First-principles data

[r²SCAN+rVV10 shifted to the HSE06 gap] Cs₄O₃S₄V₂ (Pnma): na(589 nm) = 2.18, index of refraction along b at a wavelength of 589 nm = 2.01, refractive index along the c axis at 589 nm = 2.37
[r²SCAN shifted to the HSE06 gap] zinc manganese selenide Zn₄MnSe₅ (R3m): refractive index for 589 nm light polarised normal to the c axis = 2.62, refractive index along the c axis at 589 nm = 2.60
[r²SCAN shifted to the HSE06 gap] gadolinium tantalum oxide GdTa₃O₉ (C2/m): n(589 nm) at 47° from the a axis = 2.18, refractive index at 589 nm at 43° to the c axis = 2.25, index of refraction along b at a wavelength of 589 nm = 2.30
[r²SCAN shifted to the HSE06 gap] potassium erbium copper sulfide K₂Er₄Cu₄S₉ (C2/m): n(589 nm) at 16° from the a axis = 2.58, index of refraction along b at a wavelength of 589 nm = 2.62, refractive index at 589 nm at 36° to the c axis = 2.73